Computed values

Task: estimate the r2SCAN result for Cs3TlPb4 (space group Pmmn).
Answer: formation enthalpy -0.3 eV per atom

Q: What does r2SCAN+rVV10 give for Rb4Pb2Ti3O7 (space group P-1)?
A: The formation enthalpy is -2.4 eV per atom.

Q: What does r2SCAN+rVV10 give for GaSbO4 (space group P2/c) (ISPIN = 1)?
A: The formation enthalpy is -1.9 eV per atom.

Q: What does HSE06 give for K2CuTaSe4 (space group Fddd)?
A: The formation enthalpy is -1.1 eV per atom.

Q: What does r2SCAN+U give for LiMnO(AsO4) (space group P-1)?
A: The formation enthalpy is -1.8 eV per atom.

Task: estimate the r2SCAN+D4 result for PtCOCl2 (space group P-1).
Answer: formation enthalpy -0.7 eV per atom

Q: What does r2SCAN+rVV10 give for KBiPd2O4 (space group P4/mmm)?
A: The formation enthalpy is -1.0 eV per atom.

Q: What does r2SCAN give for RbSrF3 (space group Pnma)?
A: The formation enthalpy is -3.7 eV per atom.

Q: What does r2SCAN+rVV10 give for Rb2SiAs2 (space group Ibam)?
A: The formation enthalpy is -0.6 eV per atom.

Q: What does r2SCAN give for NaMnF4 (space group P2_1/c)?
A: The formation enthalpy is -3.0 eV per atom.

Q: What does r2SCAN give for pyrochlore Sm2Ti2O7?
A: The formation enthalpy is -3.6 eV per atom.

Experiment gives La2WO6 (phase not stated) a formation enthalpy of -2807 kJ/mol.
Task: estimate the PBE result for La2WO6 (space group I-42m).
Answer: formation enthalpy -3.0 eV per atom

Q: What does r2SCAN+U give for Li2FeO3 (space group Fdd2)?
A: The formation enthalpy is -1.9 eV per atom.

Task: estimate the PBE result for CaY3H5 (space group P4/nmm).
Answer: formation enthalpy -0.6 eV per atom

Q: What does r2SCAN give for TlGeI3 (space group R3m)?
A: The formation enthalpy is -0.4 eV per atom.

Q: What does r2SCAN+rVV10 give for MnRuO3 (space group P-1)?
A: The formation enthalpy is -1.5 eV per atom.

Q: What does r2SCAN+U give for Na5Co7F24 (space group P-1)?
A: The formation enthalpy is -2.4 eV per atom.

Q: What does HSEsol give for Cs2Ti2O5 (space group C2/m)?
A: The formation enthalpy is -2.8 eV per atom.

Task: estimate the r2SCAN result for Ta4C2N (space group I4/mmm).
Answer: formation enthalpy -0.8 eV per atom

Task: estimate the r2SCAN result for CsAuO2 (space group I-42d).
Answer: formation enthalpy -0.9 eV per atom

Q: What does r2SCAN give for BaHg2InTe4 (space group P222)?
A: The formation enthalpy is -0.8 eV per atom.

Task: estimate the r2SCAN+rVV10 result for ScO(NH2) (space group Pmmn).
Answer: formation enthalpy -1.8 eV per atom

Task: estimate the PBE result for CeTlPb (space group P6_3/mmc).
Answer: formation enthalpy -0.2 eV per atom

Q: What does r2SCAN+rVV10 give for AgHgSCl (space group Pbam)?
A: The formation enthalpy is -0.5 eV per atom.

Q: What does PBE give for YCrV2O6 (space group C2/c)?
A: The formation enthalpy is -2.4 eV per atom.

Q: What does r2SCAN give for K3Co4F13 (space group I4/mmm)?
A: The formation enthalpy is -2.5 eV per atom.

Q: What does r2SCAN give for LaTi2O4 (space group Cmcm)?
A: The formation enthalpy is -3.2 eV per atom.

Q: What does r2SCAN give for BaCrHO2 (space group Cm)?
A: The formation enthalpy is -2.1 eV per atom.

Task: estimate the r2SCAN+rVV10 result for Cs3CuCl5 (space group C2/c).
Answer: formation enthalpy -1.8 eV per atom

Task: estimate the r2SCAN+U result for MnV2O5 (space group C2/c).
Answer: formation enthalpy -2.4 eV per atom

Task: estimate the r2SCAN+U result for Rb2NiPdF6 (space group P4/mmm).
Answer: formation enthalpy -2.4 eV per atom

Q: What does r2SCAN+U give for Co2MnWO6 (space group R3)?
A: The formation enthalpy is -1.8 eV per atom.